First-principles data

crystal; method; remark; shortest Mo-Si distance (adsorbate Mo, surface Si) [Å]; shortest adsorbate-surface Mo-Mo bond length [Å]; shortest Cl-Si distance (adsorbate Cl, surface Si) [Å]; shortest Cl-Mo distance (adsorbate Cl, surface Mo) [Å]; length of the longest Mo-Cl bond within the adsorbed species [Å]
MoCl3 on Si-terminated hexagonal MoSi2(10-11); rev-vdW-DF2; "the surface itself rearranges; some starts fell apart, so it may be short-lived"; 2.38; 2.54; 2.27; 2.59; 2.62